DFT results

r2SCAN+rVV10 gives the KPbBi(1 0 3) surface (No. 62) (remark: may be polar) a γ_surf of 0.32 J m-2.